First-principles data

compound  theory  remark  O adsorbate energy [eV]
Os(0001) surface under +2% strain at 270 °C and 10000 Pa  RPBE  counted from water less hydrogen  -0.20